Q: What does r²SCAN give for the La-Mg-Pt-In compound La3Mg2Pt3In (Amm2)?
A: The Im ε_inter at ħω = 0.5 eV is 80, the Im ε_inter at ħω = 0.75 eV is 50, the Im ε_inter at ħω = 1 eV is 36, the Im ε_inter at ħω = 1.25 eV is 23, the Im ε_inter at ħω = 1.5 eV is 17 and the Im ε_inter at ħω = 2 eV is 18.

Task: estimate the r²SCAN result for the Ca-Rh-Ga compound CaRhGa (Pnma).
Answer: Im ε_inter at ħω = 3 eV 9.9 and Im ε_inter at ħω = 5 eV 4.4

Q: What does r²SCAN give for the Ca-Mg-In compound CaMgIn (I4/mmm)?
A: The Im ε_inter at ħω = 0.5 eV is 49, the Im ε_inter at ħω = 0.75 eV is 30, the Im ε_inter at ħω = 1 eV is 23, the Im ε_inter at ħω = 1.25 eV is 24, the Im ε_inter at ħω = 1.5 eV is 23 and the Im ε_inter at ħω = 2 eV is 13.

Task: estimate the r²SCAN result for CaPd8Pt4 (I4/mmm).
Answer: Im ε_inter at ħω = 3 eV 12 and Im ε_inter at ħω = 5 eV 5.3

Task: estimate the r²SCAN result for the Ti-Ir-Au compound Ti6IrAu (Pm-3).
Answer: Im ε_inter at ħω = 3 eV 12 and Im ε_inter at ħω = 5 eV 8.2

Task: estimate the r²SCAN result for the tantalum tin boride Ta4SnB3 (P6_3/mmc).
Answer: Im ε_inter at ħω = 3 eV 18 and Im ε_inter at ħω = 5 eV 13

Task: estimate the r²SCAN result for the Sc-Ni-Pt compound Sc2Ni2Pt (P4/mbm).
Answer: Im ε_inter at ħω = 0.5 eV 82, Im ε_inter at ħω = 0.75 eV 40, Im ε_inter at ħω = 1 eV 34, Im ε_inter at ħω = 1.25 eV 31, Im ε_inter at ħω = 1.5 eV 29 and Im ε_inter at ħω = 2 eV 21

Q: What does r²SCAN give for the Mg-Pd-Sn compound Mg3Pd2Sn2 (C2/m)?
A: The Im ε_inter at ħω = 0.5 eV is 37, the Im ε_inter at ħω = 0.75 eV is 29, the Im ε_inter at ħω = 1 eV is 21, the Im ε_inter at ħω = 1.25 eV is 22, the Im ε_inter at ħω = 1.5 eV is 28 and the Im ε_inter at ħω = 2 eV is 23.

Q: What does r²SCAN give for EuRu4P12 (Im-3)?
A: The Im ε_inter at ħω = 3 eV is 15 and the Im ε_inter at ħω = 5 eV is 17.

Task: estimate the r²SCAN result for Zr4BiAs2P (P-6m2).
Answer: Im ε_inter at ħω = 3 eV 11 and Im ε_inter at ħω = 5 eV 9.9

Task: estimate the r²SCAN result for Y2GeSi (P2_1/m).
Answer: Im ε_inter at ħω = 3 eV 16 and Im ε_inter at ħω = 5 eV 8.9

Q: What does r²SCAN give for the lanthanum nickel copper phosphide La2Ni4CuP3 (P-4m2)?
A: The Im ε_inter at ħω = 3 eV is 11 and the Im ε_inter at ħω = 5 eV is 8.9.